DFT results

Compound & Space group & Functional & Result \\
\hline
Li2SnS2Cl2 & R-3m & r2SCAN meta-GGA & density 2.88 g/cc; E_coh 3.47 eV per atom \\
CuAsTe & Pnma & HSE06 hybrid DFT & density 5.89 g/cc; energy above the lowest-energy combination of other phases -3 meV per atom \\
ZrCoGe & P-62m & r2SCAN meta-GGA & density 7.88 g/cc; energy above the lowest-energy combination of other phases 12 meV per atom; E_coh 5.44 eV per atom; density of states at the Fermi level 0.37 per eV per atom \\
Ba4BiGaSb2O12 & P4/m & r2SCAN+rVV10 & density 7.30 g/cc; energy above the lowest-energy combination of other phases 27 meV per atom; E_coh 5.07 eV per atom \\
Y3N2S & P-3m1 & DFT (PBEsol) & density 5.58 g/cc; energy above the lowest-energy combination of other phases -4 meV per atom; density of states at the Fermi level 0.17 per eV per atom \\
half-Heusler lanthanum platinum bismuthide & F-43m & r2SCAN meta-GGA & density 10.80 g/cc; energy above the lowest-energy combination of other phases -72 meV per atom; E_coh 5.13 eV per atom; density of states at the Fermi level 0.01 per eV per atom \\
Fe3Ir & Fm-3m & r2SCAN meta-GGA & density 11.76 g/cc; energy above the lowest-energy combination of other phases 7 meV per atom; E_coh 5.43 eV per atom; density of states at the Fermi level 0.28 per eV per atom \\
CaYCrTcO6 & P2_1 & r2SCAN+U & density 5.51 g/cc; energy above the lowest-energy combination of other phases 15 meV per atom \\